Simulation summary

Task: estimate the PBEsol result for Al10As5Ga2Sb6Si (space group Cm) (dopants on mutually distant sites) (remark: doubtful: the reference from which the result counts may be unsound).
Answer: interaction energy of the pair (negative for attraction) 0.136 eV

Task: estimate the HSE06 result for AuIr13Rh2 (space group Cm) (dopants close together) (remark: doubtful: it includes the strain energy of another functional's geometry).
Answer: interaction energy of the pair (negative for attraction) -0.110 eV

Task: estimate the r2SCAN result for Ba4Te2PS7 (space group Cm) (middle pair) (remark: doubtful: the reference from which the result counts may be unsound).
Answer: interaction energy of the pair (negative for attraction) -0.798 eV

Q: What does optB88-vdW give for Al3N5Sc3Si (space group Cm) (dopants on mutually distant sites) (remark: doubtful: it includes the strain energy of another functional's geometry)?
A: The interaction energy of the pair (negative for attraction) is -1.694 eV.

Q: What does MS0 give for CdMg2Se8Zn5 (space group I-4m2) (dopants on mutually distant sites) (remark: doubtful: it includes the strain energy of another functional's geometry)?
A: The interaction energy of the pair (negative for attraction) is -0.089 eV.

Q: What does MACE-MPA-0 (machine-learned potential) give for Mg3Pb12Te2S10Se3 (space group Cm) (middle pair)?
A: The interaction energy of the pair (negative for attraction) is -0.049 eV.

Q: What does r2SCAN give for TaMo3Se7Cl (space group Cm) (far pair) (remark: doubtful: it includes the strain energy of another functional's geometry)?
A: The interaction energy of the pair (negative for attraction) is -1.135 eV.

Q: What does HSE06 give for Cu10I2Sn5Te13 (space group P1) (dopants close together) (remark: doubtful: it includes the strain energy of another functional's geometry)?
A: The interaction energy of the pair (negative for attraction) is -0.005 eV.

Q: What does r2SCAN give for Sn3Ge6Si14P (space group P1) (far pair) (remark: doubtful)?
A: The interaction energy of the pair (negative for attraction) is 0.685 eV.

Q: What does SevenNet-0 (machine-learned potential) give for Co7FeTi8 (space group Fd-3m) (dopants on mutually distant sites)?
A: The interaction energy of the pair (negative for attraction) is 0.139 eV.

Q: What does mBEEF give for Hf2Sn2Ge4SO15 (space group Cm) (close pair) (remark: doubtful: it includes the strain energy of another functional's geometry)?
A: The interaction energy of the pair (negative for attraction) is -1.131 eV.

Q: What does PBEsol give for Ag6BiLa6Sb5 (space group P321) (intermediate pair)?
A: The interaction energy of the pair (negative for attraction) is -0.015 eV.

Task: estimate the PET-OMat-S (machine-learned potential) result for BGe5N8 (space group Cc) (intermediate pair) (remark: doubtful: the cell, or its vacuum, may be too small for this result).
Answer: interaction energy of the pair (negative for attraction) 0.045 eV

Q: What does PBEsol give for Hf9N24Ta2Zr13 (space group P31m) (dopants close together) (remark: doubtful)?
A: The interaction energy of the pair (negative for attraction) is 0.084 eV.

Task: estimate the vdW-DF2 result for Cd4Mg2PTe7Zn2 (space group R3m) (intermediate pair) (remark: doubtful: it includes the strain energy of another functional's geometry).
Answer: interaction energy of the pair (negative for attraction) -0.108 eV

Task: estimate the HISS result for Mg7BeC16 (space group Immm) (middle pair) (remark: doubtful: it includes the strain energy of another functional's geometry).
Answer: interaction energy of the pair (negative for attraction) -0.290 eV

Task: estimate the PET-OMat-S (machine-learned potential) result for Al5Ga2P2Sb6Si (space group P1) (dopants on mutually distant sites).
Answer: interaction energy of the pair (negative for attraction) 0.188 eV

Task: estimate the vdW-DF3-opt2 result for Ir2O9PW2 (space group P1) (dopants close together) (remark: doubtful: it includes the strain energy of another functional's geometry).
Answer: interaction energy of the pair (negative for attraction) -0.943 eV

Q: What does rMS-RPBEl give for Ti4Ag2Al9Fe (space group Cm) (close pair) (remark: doubtful: it includes the strain energy of another functional's geometry)?
A: The interaction energy of the pair (negative for attraction) is 0.561 eV.

Task: estimate the HSE06 result for Ag3CdBi8S15 (space group Cm) (far pair) (remark: doubtful: it includes the strain energy of another functional's geometry).
Answer: interaction energy of the pair (negative for attraction) 0.126 eV

Task: estimate the HISS result for As5Co3La3Ni3P (space group P2) (dopants on mutually distant sites) (remark: doubtful: it includes the strain energy of another functional's geometry).
Answer: interaction energy of the pair (negative for attraction) 0.234 eV

Task: estimate the PBEsol result for AlAs9In8 (space group R3m) (dopants on mutually distant sites).
Answer: interaction energy of the pair (negative for attraction) -0.046 eV

Q: What does LAK give for Cl4Fr5H2Rb (space group Cm) (dopants close together) (remark: doubtful: it includes the strain energy of another functional's geometry)?
A: The interaction energy of the pair (negative for attraction) is -0.022 eV.

Q: What does PBEsol give for BrC9Si10 (space group Cm) (dopants on mutually distant sites) (remark: doubtful: the reference from which the result counts may be unsound)?
A: The interaction energy of the pair (negative for attraction) is -0.273 eV.